Simulation summary

Crystal & Case & Theory & Remark & Fraction of the bulk out-of-plane polarization retained at the center of the film [%] \\
\hline
short-circuited Rh(111)/Hf$_{0.5}$Zr$_{0.5}$O$_{2}$(111)/Rh(111) capacitor with the film in the ferroelectric Pca2_1 phase & 6 cation planes thick, ordered alloy, fcc Rh strained to fit the film, abrupt single-domain model, polarization counted from cubic fluorite, with 1 O removed for each outermost cation at its top interface, polarized away from the top interface & r2SCAN+rVV10 & not checked against measurements & 116 \\
wurtzite Al$_{0.75}$Y$_{0.25}$N(0001) capacitor with short-circuited Mo(110) electrodes & 8 cation planes thick, ordered alloy with zigzag chains of the minority cation, bcc Mo strained to the film, single domain & r2SCAN+rVV10 & not checked against measurements; the electrode is strained by up to 5.1%; an interface reacted & 103 \\
shorted capacitor of polar (Pca21) Hf0.5Zr0.5O2 (001) on Ti-ended TiN(111) and under Ir(111) & 8 cation planes thick, ordered alloy, rock-salt TiN and fcc Ir strained to fit the film, abrupt single-domain model, polarization counted from cubic fluorite, polarized toward the top interface & r2SCAN+rVV10 & not checked against measurements; the top electrode is strained by up to 6.9% & 127 \\
wurtzite Al$_{0.67}$Sc$_{0.33}$N(0001) capacitor with short-circuited Pt(111) electrodes & 8 cation planes, ordered alloy with zigzag minority-cation chains, fcc Pt in-plane strained to the film, abrupt interfaces and one domain, metal atoms of the top electrode's first plane replaced by Mo, polarization pointing out of the film at the top interface & r2SCAN+rVV10 & not checked against measurements; an electrode reconstructed & 98 \\
short-circuited Pt(111)/Hf$_{0.5}$Zr$_{0.5}$O$_{2}$(111)/Pt(111) capacitor with the film in the ferroelectric Pca2_1 phase & 6 cation planes thick, ordered alloy, fcc Pt strained to fit the film, abrupt single-domain model, polarization counted from cubic fluorite, with Nb in place of all the outermost cations and 1/2 O added for each outermost cation at its top interface, polarized toward the top interface & r2SCAN+rVV10 & not checked against measurements; an electrode reconstructed; the film became distorted at an interface & 96 \\
a shorted capacitor of wurtzite Al0.86Sc0.14N (0001) between WSi2(110) electrodes & 8 cation planes thick, ordered alloy with zigzag chains of the rarer cation, tetragonal WSi2 strained to fit the film, abrupt single-domain model & r2SCAN+rVV10 & not checked against measurements; the electrode is strained by up to 7.7%; an electrode reconstructed & 102 \\
capacitor stack at 0 V (film: wurtzite AlN (0001), both electrodes: Ru (0001)) & 8 cation planes thick, hcp Ru strained to fit the film, abrupt single-domain model, with 1/3 N removed for each outermost cation at its top interface, polarized toward the top interface & r2SCAN+rVV10 & not checked against measurements & 94 \\
Pca2_1 Hf$_{0.5}$Zr$_{0.5}$O$_{2}$(001) ferroelectric capacitor with RuAl(110) top and bottom electrodes in short circuit & 8 cation planes thick, ordered alloy, CsCl-type RuAl strained to fit the film, abrupt single-domain model, polarization counted from cubic fluorite, with 1/2 O added and 1/2 H added for each outermost cation at its top interface, polarized away from the top interface & r2SCAN+rVV10 & not checked against measurements & 101 \\
shorted metal/ferroelectric/metal capacitor with a tetragonal PbTiO$_{3}$ (001) film (space group P4mm) between a SrO-ended SrRuO$_{3}$(001) bottom contact and an Ag(001) top contact & 17 cation planes, TiO$_{2}$-terminated, cubic perovskite SrRuO$_{3}$ and fcc Ag electrodes strained to the film, abrupt single-domain model, P down, away from the top interface & r2SCAN+rVV10 & not checked against measurements; the top electrode is strained by up to 5.0%; carriers spilled into the film in r2SCAN+rVV10, so barriers and fields reflect a pinned band edge, not the interface & 74 \\